First-principles data

Ba2CN2Br2 (space group C2/m, monoclinic), under biaxial strain of -0.5% in the (001) plane / r2SCAN+D4 (remark: without LO-TO splitting) / maximum zone-center phonon frequency (no LO-TO splitting) 2007 cm-1